Simulation summary

formula, case, theory, remark, result
amorphous HfSiO4, Ga on Si's site, HSE06 hybrid DFT, this method failed its lab check; a learned potential made the glass, site-to-site standard deviation of the ε(0/-1) transition level relative to the valence band maximum 0.32 eV; site-to-site standard deviation of the ε(-1/-3) transition level relative to the valence band maximum 0.48 eV
a-Hf0.74Ti0.26O2, -, r2SCAN+rVV10, a learned potential made the glass, mean Born effective charge (BEC) on hafnium atoms 5.14 e; mean Born effective charge (BEC) on oxygen atoms -2.54 e; mean Born effective charge (BEC) on titanium atoms 4.85 e